DFT results

Q: What does r²SCAN+D3(BJ) give for a 2D sheet of ZrOTe (space group P4/nmm, tetragonal) (number of layers: 2)?
A: The E<sub>vac</sub> − E<sub>CBM</sub> is 4.5 eV.

Q: What does N12-SX give for a sheet of CaPS3?
A: The E<sub>vac</sub> − E<sub>CBM</sub> is 3.6 eV.

Task: estimate the DFT (PBEsol) result for AuMoTi<sub>2</sub> (space group P4/mmm, tetragonal).
Answer: elastic constant C<sub>13</sub> 125.0 GPa, elastic constant C<sub>33</sub> 253.1 GPa, elastic constant C<sub>44</sub> 34.86 GPa, Poisson's ratio (Hill) 0.374, polycrystalline longitudinal elastic wave velocity v<sub>l</sub> 4.834 km s⁻¹ and isotropic aggregate V<sub>S</sub> 2.171 km s⁻¹

Q: What does DFT (r2SCAN) give for a (100)-oriented surface of Hf<sub>2</sub>Te<sub>3</sub> (space group P2<sub>1</sub>/m, monoclinic) (13.9 Å thick layer) (remark: doubtful)?
A: The D(E) averaged from about 0.2 eV below to about 0.2 eV above E<sub>F</sub> is 0.218 states/eV per atom.

Task: estimate the DFT (r2SCAN) result for a neutral Rh vacancy in Nb4Rh (space group R-3m) (35-atom cell).
Answer: D(E) averaged from about 0.4 eV below to about 0.4 eV above E<sub>F</sub> 0.879 states/eV per atom

Q: What does PET-OMat-S (machine-learned potential) give for a neutral Fe vacancy in Y3Fe2B2N3 (space group I4/mmm) (50-atom cell, from the pure elements)?
A: The energy of formation is 1.9 eV.

Task: estimate the DFT (r2SCAN) result for the (100) surface of BaSbO2Cl (space group Cmcm) (5.8 Å film).
Answer: calculated E<sub>g</sub> 2.9 eV

Task: estimate the r²SCAN+SOC result for AlAgAu<sub>2</sub> (space group P4/mmm, tetragonal).
Answer: D(E) averaged from about 0.4 eV below to about 0.4 eV above E<sub>F</sub> 0.267 states/eV per atom

Q: What does hybrid DFT (HSE06) give for a (010)-oriented surface of GaIn<sub>2</sub>Ba (space group Amm2, orthorhombic) (12.6 Å thick layer)?
A: The D(E) averaged from about 0.2 eV below to about 0.2 eV above E<sub>F</sub> is 0.369 states/eV per atom.

Task: estimate the DFT (LDA) result for a (010)-oriented surface of MoYN<sub>3</sub> (space group Pmc2<sub>1</sub>, orthorhombic) (11.8 Å thick layer) (remark: doubtful: it includes the strain energy of another functional's geometry).
Answer: surface energy σ 1.2 J/m2

Task: estimate the r²SCAN+rVV10 result for SnAt<sub>2</sub> (space group P6<sub>3</sub>mc, hexagonal).
Answer: harmonic mean of the directional hole effective masses 0.455 m_0

Q: What does DFT (PBEsol) give for a (010)-oriented surface of Ni<sub>2</sub>Ti<sub>2</sub>GeSi (space group Pmc2<sub>1</sub>, orthorhombic) (7.0 Å thick layer)?
A: The WF is 4.1 eV.

Q: What does r²SCAN+rVV10 give for neutral antisite S on the W sublattice (site 1 of 2) in MoW<sub>2</sub>NbS<sub>8</sub> (space group Pmm2, orthorhombic) (24-atom simulation cell)?
A: The D(E) averaged from about 0.4 eV below to about 0.4 eV above E<sub>F</sub> is 0.365 states/eV per atom.

Q: What does DFT (r2SCAN) give for Ce<sub>4</sub>B<sub>3</sub>C<sub>5</sub> (space group Pmm2, orthorhombic)?
A: The ΔE<sub>f</sub> is -0.5 eV/atom.

Task: estimate the HISS result for the (110) surface of W5As4 (space group I4/m) (6.8 Å film).
Answer: calculated E<sub>g</sub> 0.0 eV

Q: What does DFT (PBEsol) give for the (100) surface of SrMgPd2Ga (space group I-4m2) (8.4 Å film) (remark: doubtful)?
A: The D(E) averaged from about 0.2 eV below to about 0.2 eV above E<sub>F</sub> is 0.513 states/eV per atom.